Calculated properties

cubic Ni20Sn2GeB6 in No. 225 / r2SCAN / volume 10.0 Å³ per atom
triclinic Ag7CdMnIn7Te12Se4 in No. 1 / r2SCAN+rVV10 / largest atomic moment 4.30 μB / magnetisation 0.00 T / lead of parallel spins over the best other order -5 meV per magnetic atom
trigonal Cs2PrTe2I(01-12) in No. 164, against: GaAs / band alignment (HSE06, as a correction to r2SCAN+rVV10) (remark: 4f levels left out) / barrier for electrons from GaAs by HSE06 at the most stable face 1.33 eV / barrier for holes from GaAs by HSE06 at the most stable face -0.54 eV / limiting barrier from GaAs by HSE06 -0.54 eV
triclinic C6H12P6O2N8Cl6 in No. 2 / r2SCAN+rVV10 / bulk modulus 13 GPa
Y3GeC in Pnma / PBEsol / density 5.40 g/cm³ / energy above competing phases 18 meV/atom / states at Fermi level 0.80 per eV per atom
orthorhombic ReMnB4(001) in No. 51 / r2SCAN / work function 4.45 eV
cubic FrGeCl3 in No. 221 / r2SCAN+rVV10 / bulk modulus 33 GPa
monoclinic RbB4CN3 in No. 15, neutral nitrogen vacancy defect (VN) / r2SCAN / change of the net moment by a vacancy 1 μB